DFT results

Pt(311) contact on GaN(10-10) with Ga replaced by In at the interface, incorporated dose: 2.02x10^14 at/cm2; r²SCAN (remark: an idealized interface; this method failed its lab check on Si and Ge); energy relative to the main interface site (in place of Ga, in the interior of GaN) 0.80 eV; energy relative to the main interface site (in place of Ga, in the sixth atomic layer of GaN) 0.78 eV; energy relative to the main interface site (in place of Ga, in the third atomic layer of GaN) 0.66 eV; energy relative to the main interface site (in place of Ga, in the second atomic layer of GaN) 0.48 eV; energy relative to the main interface site (in place of Ga, in the first atomic layer of GaN) 0.00 eV
Pt(001) contact on GaN(0001) with Ga replaced by Si at the interface, incorporated dose: 1.42x10^14 at/cm2; r²SCAN (remark: a nearly equal site gives another shift; a lone dopant may differ; an idealized interface; this method failed its lab check on Si and Ge); energy relative to the main interface site (in place of Ga, in the interior of GaN) 1.31 eV; energy relative to the main interface site (in place of Ga, in the fifth atomic layer of GaN) 0.46 eV; energy relative to the main interface site (in place of Ga, in the third atomic layer of GaN) 0.00 eV; energy relative to the main interface site (in place of Ga, in the first atomic layer of GaN) 0.07 eV
Pt substituting for Ti at the TiSi(010)/Si(110) interface, incorporated dose: 1.59x10^14 at/cm2; HSE06 (remark: another sort of site lies lower; a nearly equal site gives another shift; the contact is strongly strained; an idealized interface; the same calculation in r2SCAN failed its lab check); energy relative to the main interface site (in place of Si, in the first atomic layer of Si) -1.23 eV; energy relative to the main interface site (in place of Ti, in the second atomic layer of TiSi) -0.03 eV; energy relative to the main interface site (in place of Ti, in the interior of TiSi) 0.95 eV
In replacing Ge or Si at the interface between Si0.75Ge0.25 and the Si(001) substrate, incorporated dose: 1.69x10^14 at/cm2; r²SCAN (remark: the alloy is an ordered stand-in); energy relative to the main interface site (in place of Si, in the interior of Si) 0.15 eV; energy relative to the main interface site (in place of Si, in the sixth atomic layer of Si) 0.15 eV; energy relative to the main interface site (in place of Si, in the third atomic layer of Si) 0.11 eV; energy relative to the main interface site (in place of Si, in the second atomic layer of Si) 0.10 eV; energy relative to the main interface site (in place of Si, in the first atomic layer of Si) 0.12 eV; energy relative to the main interface site (in place of Si, in the first atomic layer of Si0.75Ge0.25) 0.04 eV
substitutional Al on the Si site at the MoSi2(110)/Si(111) interface, incorporated dose: 1.95x10^14 at/cm2; HSE06 (remark: the contact is strongly strained; an idealized interface; the same calculation in r2SCAN failed its lab check); energy relative to the main interface site (in place of Si, in the interior of Si) 1.29 eV; energy relative to the main interface site (in place of Si, in the third atomic layer of Si) 0.99 eV; energy relative to the main interface site (in place of Si, in the first atomic layer of MoSi2) 0.00 eV; energy relative to the main interface site (in place of Si, in the interior of MoSi2) 0.25 eV
interfacial indium impurity on silicon lattice sites, NiSi2(110) on Si(110), incorporated dose: 1.59x10^14 at/cm2; r²SCAN (remark: an idealized interface; this method failed its lab check); energy relative to the main interface site (in place of Si, in the interior of Si) 1.03 eV; energy relative to the main interface site (in place of Si, in the fifth atomic layer of Si) 0.93 eV; energy relative to the main interface site (in place of Si, in the third atomic layer of Si) 0.76 eV; energy relative to the main interface site (in place of Si, in the first atomic layer of Si) 0.02 eV; energy relative to the main interface site (in place of Si, in the first atomic layer of NiSi2) 0.00 eV; energy relative to the main interface site (in place of Si, in the second atomic layer of NiSi2) 0.38 eV
Ge in place of Si at the interface of NiSi(001) on Si(001), 1.12×10¹⁴ per cm²; r²SCAN (remark: the contact is strongly strained; an idealized interface; this method failed its lab check); energy relative to the main interface site (in place of Si, in the interior of Si) 0.06 eV; energy relative to the main interface site (in place of Si, in the seventh atomic layer of Si) 0.05 eV; energy relative to the main interface site (in place of Si, in the third atomic layer of Si) 0.02 eV; energy relative to the main interface site (in place of Si, in the second atomic layer of Si) 0.00 eV; energy relative to the main interface site (in place of Si, in the first atomic layer of Si) 0.00 eV; energy relative to the main interface site (in place of Si, in the interior of NiSi) 0.49 eV
Fe replacing Ga or In at the interface of In0.5Ga0.5P grown on GaAs(001), incorporated dose: 1.56x10^14 at/cm2; r²SCAN; energy relative to the main interface site (in place of Ga, in the interior of GaAs) 0.16 eV; energy relative to the main interface site (in place of Ga, in the eighth atomic layer of GaAs) 0.16 eV; energy relative to the main interface site (in place of Ga, in the fourth atomic layer of GaAs) 0.16 eV; energy relative to the main interface site (in place of Ga, in the second atomic layer of GaAs) 0.12 eV; energy relative to the main interface site (in place of In, in the first atomic layer of In0.5Ga0.5P) 0.09 eV; energy relative to the main interface site (in place of Ga, in the first atomic layer of In0.5Ga0.5P) 0.00 eV
interfacial Se_Si in the abrupt model of SiO2 on Si(110), incorporated dose: 1.59x10^14 at/cm2; r²SCAN (remark: another sort of site lies lower; energies inside the oxide are probably several eV too high; an idealized interface; this method failed its lab check); energy relative to the main interface site (in place of Si, in the interior of SiO2) 7.92 eV; energy relative to the main interface site (in place of O, in the interior of SiO2) -0.97 eV
N in place of Ge at the interface of NiGe(101) on Ge(111), 1.79×10¹⁴ per cm²; r²SCAN (remark: another sort of site lies lower; an idealized interface; this method failed its lab check); energy relative to the main interface site (in place of Ge, in the interior of Ge) 2.10 eV; energy relative to the main interface site (in place of Ge, in the sixth atomic layer of Ge) 2.02 eV; energy relative to the main interface site (in place of Ge, in the third atomic layer of Ge) 1.76 eV; energy relative to the main interface site (in place of Ge, in the first atomic layer of Ge) 1.06 eV; energy relative to the main interface site (in place of Ge, in the first atomic layer of NiGe) 0.00 eV; energy relative to the main interface site (in place of Ge, in the interface) 0.59 eV
interfacial arsenic impurity on silicon lattice sites, CoSi2(110) on Si(110), incorporated dose: 1.59x10^14 at/cm2; r²SCAN (remark: the contact is strongly strained; an idealized interface; this method failed its lab check); energy relative to the main interface site (in place of Co, in the interior of CoSi2) 0.90 eV
NiSi(010)/Si(001) interface with interstitial O, incorporated dose: 1.69x10^14 at/cm2; r²SCAN (remark: another sort of site lies lower; an idealized interface; this method failed its lab check); energy relative to the main interface site (as an interstitial, in the interior of Si) 0.45 eV; energy relative to the main interface site (as an interstitial, in the interface) 0.00 eV; energy relative to the main interface site (as an interstitial, in the interior of NiSi) 2.88 eV; energy relative to the main interface site (in place of Ni, in the interior of NiSi) 1.56 eV
magnesium substituted for germanium or silicon at the interface of Ge grown on Si(111), incorporated dose: 1.95x10^14 at/cm2; r²SCAN; energy relative to the main interface site (in place of Ge, in the second atomic layer of Ge) 0.00 eV; energy relative to the main interface site (in place of Ge, in the interior of Ge) -0.06 eV
Se replacing Ge or Si at the interface between Si0.75Ge0.25 and the Si(110) substrate, incorporated dose: 1.19x10^14 at/cm2; r²SCAN (remark: the alloy is an ordered stand-in); energy relative to the main interface site (in place of Si, in the interior of Si) 0.06 eV; energy relative to the main interface site (in place of Si, in the fifth atomic layer of Si) 0.06 eV; energy relative to the main interface site (in place of Si, in the third atomic layer of Si) 0.06 eV; energy relative to the main interface site (in place of Si, in the second atomic layer of Si) 0.05 eV; energy relative to the main interface site (in place of Si, in the first atomic layer of Si) 0.06 eV; energy relative to the main interface site (in place of Ge, in the first atomic layer of Si0.75Ge0.25) 0.00 eV
GeO2 on Ge(111) with Ga incorporated on Ge sites at the interface, incorporated dose: 1.79x10^14 at/cm2; r²SCAN (remark: energies inside the insulator are largely the cost of charging the slab; an idealized interface; this method failed its lab check); energy relative to the main interface site (in place of Ge, in the interior of Ge) 0.22 eV; energy relative to the main interface site (in place of Ge, in the sixth atomic layer of Ge) 0.19 eV; energy relative to the main interface site (in place of Ge, in the third atomic layer of Ge) 0.11 eV; energy relative to the main interface site (in place of Ge, in the first atomic layer of Ge) 0.00 eV; energy relative to the main interface site (in place of Ge, in the interior of GeO2) 1.46 eV
H_i at the NiSi(001)/Si(001) interface, incorporated dose: 1.12x10^14 at/cm2; HSE06 (remark: the contact is strongly strained; an idealized interface; the same calculation in r2SCAN failed its lab check); energy relative to the main interface site (as an interstitial, in the interior of Si) 1.86 eV; energy relative to the main interface site (as an interstitial, in the interface) 0.00 eV; energy relative to the main interface site (as an interstitial, in the interior of NiSi) 1.06 eV